DFT results

WNiCoCu (F-43m), on the lattice of WRhCoCu by DFT-HSE06 (remark: doubtful) -> DOS within ~0.2 eV of E_F 0.183 states/eV per atom, largest on-site spin moment 1.878 μB
orthorhombic Zr2Ti4GeAs2 (Amm2), at 4.5 GPa by LDA (VWN) -> DOS within ~0.2 eV of E_F 0.548 states/eV per atom
monoclinic NbWCN (Pm), -1.5% (001) biaxial strain by rev-vdW-DF2 -> DOS within ~0.2 eV of E_F 0.293 states/eV per atom
orthorhombic Nd2Cu2Cd (Immm) by DFT-r2SCAN -> DOS within ~0.2 eV of E_F 1.453 states/eV per atom, near-E_F spin polarization 56.83 %, largest on-site spin moment 3.008 μB
tetragonal RhPdNi2Ge2 (P4mm), uniaxially strained by +0.75% along [100] by vdW-DF-cx -> DOS within ~0.2 eV of E_F 0.401 states/eV per atom
orthorhombic LaY2RhPd2Al3 (Amm2), uniaxially strained by -3% along [001] by DFT-r2SCAN -> DOS within ~0.2 eV of E_F 0.602 states/eV per atom
Ta3Si4Ge2 (C2) by DFT-HSE06 -> DOS within ~0.2 eV of E_F 0.275 states/eV per atom
monoclinic Ca3Ga4Sn2 (C2/m) by DFT-r2SCAN -> DOS within ~0.2 eV of E_F 0.252 states/eV per atom
trigonal Ta3CoNi2Si3 (P3m1) by TPSS -> DOS within ~0.2 eV of E_F 0.598 states/eV per atom
rhombohedral CaTcF6 (R-3), -1% (0001) biaxial strain by DFT-r2SCAN (remark: doubtful: the average over energy may be far from the value at the Fermi level itself, and can even change the other way) -> DOS within ~0.2 eV of E_F 1.918 states/eV per atom
hexagonal Zr6CrSb2 (P-62m), uniaxially strained by -1% along [1-100] by DFT-r2SCAN -> DOS within ~0.2 eV of E_F 0.833 states/eV per atom, strain energy E_s 0.445 meV/atom, uniaxial normal stress (compression negative) -0.760 GPa
hexagonal SrAgSn (P-6m2) by DFT (LDA) -> DOS within ~0.2 eV of E_F 0.269 states/eV per atom